5-cation-layer unsupported (001) slab of anatase TiO2 (space group I41/amd), bare; PBEsol on r2SCAN+rVV10 geometries (remark: not checked against measurements; these methods wrongly put other TiO2 phases below rutile); relative energy with respect to the bulk rutile phase (P42/mnm): 327.4 meV per cation; bulk energy difference ΔE (parent crystal minus P42/mnm rutile): -63.4 meV per cation